[r2SCAN] hexagonal YCu₂Sn (P6₃/mmc), 119Sn Mössbauer spectrum: isomer shift against CaSnO3 or SnO2 (Sn) = 1.55 mm/s, quadrupole splitting (Sn) = -0.21 mm/s, field gradient Vzz (Sn) = 2.59 ×10²¹ V/m², field gradient's asymmetry (Sn) = 0.00